Simulation summary

an isolated pair of neutral C and Cs atoms (lowest electronic state found, positive if the Cs end is positive) was studied in scalar-relativistic r²SCAN, where its electric dipole moment μ(r = 1 Å) equals 2.62 D, its electric dipole moment μ(r = 1.1 Å) equals 3.58 D, its electric dipole moment μ(r = 1.2 Å) equals 4.31 D, its electric dipole moment μ(r = 1.3 Å) equals 4.83 D, its electric dipole moment μ(r = 1.4 Å) equals 5.12 D and its electric dipole moment μ(r = 1.5 Å) equals 5.27 D. HCOOH* dissociation to HCOO* and H* on the Mo(110) surface at a Cp precoverage of 2.3 nm⁻² (supercell area of 1.75 nm²) was studied in r²SCAN+rVV10//rev-vdW-DF2 (remark: not checked against measurements), where its ΔE_rxn (species adsorbed separately) equals -1.43 eV. Within HSE06 on r²SCAN geometries, a Ga atom (bonded to 4 O at 1.80 to 1.87 Å) in amorphous InGaZnO4 generated with a cooling rate of 3 K/ps (defect-free quenched configuration #3) (remark: such values missed their lab check; a learned potential made the glass; the sign means little, as η is near 1) is found to have a gallium-71 quadrupolar coupling C_Q of -13.2 MHz. a shorted FeCAP made of (001)-oriented Pca21 ZrO2 and (111)-oriented, zirconium-terminated ZrN electrodes (single-domain slab with 8 cation planes, rock-salt-structured ZrN strained to match it, abrupt contacts, P = 0 for cubic fluorite) was studied in LDA on r²SCAN+rVV10 geometries (remark: the same calculation in r2SCAN+rVV10 missed its lab check; the electrode is strained by up to 6.2%; a band edge is near the Fermi level in r2SCAN+rVV10, so carriers may spill into the film; includes any change in the interface's bonding), where its n-type Schottky barrier for P away from the electrode relative to P toward it equals 0.24 eV. tetragonal (P42/nmc) ZrO2 with Sn on 6.25% of the cation sites and uncompensated vacancies on 1.56% of the O sites (stress-free, one quasi-random Zr30Sn2O63 cell) was studied in DFT (r2SCAN) (remark: the same calculation in r2SCAN+rVV10 missed its lab check), where its mean static k value at fixed strain equals 53.9, its smallest principal value of εr^S (static) equals 18.8, its intermediate principal value of the clamped static dielectric tensor equals 66.5 and its maximum principal static dielectric constant, strain-clamped equals 76.4. Within ωB97M-V//ωB97X-D3(BJ), gaseous PbOF (name: fluorooxolead) (remark: not checked against measurements) is found to have a vertical ionisation energy (VIE) of 10.58 eV, an adiabatic electron affinity (EA_a) of 2.74 eV and an E(neutral) − E(anion) at the anion's equilibrium geometry of 3.12 eV. Within r²SCAN ΔSCF on r²SCAN+rVV10 geometries, a surface Ir atom (bonded to 9 Ir, and to Cl of the adsorbate; 1.2 Å below the adsorbate-free surface's top heavy atom) beside intact adsorbed Cl2 on 0.25 ML O(fcc)/Ir(111)-(2×2) (adsorbed at a surface density of 0.98 × 10¹⁴ per cm²) (remark: at best metastable, as a reacted form is lower) is found to have an Ir 4f7/2 BE (vs. EF, one-point calibration to experiment) of 60.55 eV, a ΔEB(Ir 4f7/2) relative to the substrate line of -0.26 eV, an initial-state part of BE(Ir 4f7/2) − BE(substrate Ir 4f7/2) of -0.31 eV and an Ir 4f7/2 XPS shift due to final-state effects, measured from the substrate's own peak of 0.05 eV. Within DFT (r2SCAN), interstitial O at the (113) twin boundary in C54 TiSi2 (one solute atom per 0.72 nm², with a the shortest axis and c the longest) (remark: not checked against measurements; the fracture surfaces are metastable) is found to have a Rice-Wang change in work of separation per solute atom, solute at its most stable site on either fracture surface (negative if embrittling) of -1.51 eV, a change in work of separation per area, solute in the most favourable surface site on either side of the fracture of -0.34 J m-2 and an E(solute at its most stable site on either fracture surface) − E(solute on an interstitial site in bulk TiSi2) of -3.61 eV. gaseous BiF4 (name: bismuth tetrafluoride) was studied in ωB97M-V//ωB97X-D3(BJ), where its F 2p component of the MO emptied upon vertical ionization equals 61 %, its Bi 6s component of the MO emptied upon vertical ionization equals 37 % and its RMS radius of the vertically ionized orbital equals 1.9 angstrom. Within ωB97M-V//ωB97X-D3(BJ), gaseous SiCp⁻ (singlet, rearranged, anion of: (cyclopentadienyl)silicon) (remark: a ground state's spin is unsure) is found to have a S–T gap E_triplet − E_singlet (without ZPVE) of 0.26 eV. Within rev-vdW-DF2//r²SCAN+rVV10, the reaction SiHCl(g) → SiHCl* (addition to dangling bonds; the Si atom bridges the two sites) at two bonded surface atoms (bare Si and bare Si) on Si(110) surface with all other surface sites capped by H (1.25 nm² supercell) (remark: not checked against measurements) is found to have a reaction energy relative to the separated reactants of -2.61 eV. the gas-phase ligand exchange Si(CH3)3(N(CH3)2) + AlCl3 → SiCl(CH3)3 + Al(N(CH3)2)Cl2 was studied in ωB97M-V//ωB97X-D3(BJ), where its Eckart tunnelling factor κ at 100 °C for the highest TS equals 1, its Eckart tunnelling factor κ at 200 °C for the highest TS equals 1, its Eckart tunnelling factor κ at 300 °C for the highest TS equals 1 and its Eckart tunnelling factor κ at 400 °C for the highest TS equals 1. Within DFT (r2SCAN), cerium-doped Hf0.5Zr0.5O2, monoclinic P21/c polymorph, 6.25% cation-site doping (-1% biaxial strain relative to the polar phase's (001) plane, lowest-energy orientation for this phase, one Hf15Zr15Ce2O64 SQS cell) (remark: not checked against measurements) is found to have a total energy difference with respect to the Pca2_1 ferroelectric film of -31.2 meV per formula unit. Within B2GP-PLYP-D3(BJ)//ωB97X-D3(BJ), the gas-phase dissociative ionization e⁻ + BMe2(OiPr) → BMe(OiPr)⁺ + CH3 + 2 e⁻ (remark: not checked against measurements) is found to have a thermodynamic threshold energy at 0 K of 9.62 eV. planar-constrained hexagonal h-ZnO with 25% of the cations replaced by Ca (0 GPa, Zn36Ca12O48 quasirandom supercell, single configuration) was studied in DFT (r2SCAN) (remark: not checked against measurements), where its a equals 3.541 angstrom and its c-axis lattice parameter equals 4.579 angstrom. The reaction O-[C4H12NSi]* + Ru(EtCp)2 → O-Ru(EtCp)* + [C4H12NSi]EtCp (Ru(EtCp)2 = bis(ethylcyclopentadienyl)ruthenium) at a full inhibitor layer of bis(dimethylamino)dimethylsilane (bound by SiMe2(NMe2)2 + H* → SiC4H12N* + C2H7N; 0.7 per nm²) on methylated a-SiO2 representing SiOCH, with surface densities of 2.8 nm⁻² for Si-CH3 and 1.4 nm⁻² for OH (surface cell area 1.45 nm²) was studied in HSE06-D3(BJ)//r²SCAN+rVV10 (remark: not checked against measurements; a higher saddle may lie on the way; from a constrained structure, not a true saddle; one patch of a glass that a learned potential made; the slab may have a lower form), where its ΔETS (vs. separated reactants) equals 3.34 eV and its Ea from the adsorbed state equals 4.21 eV.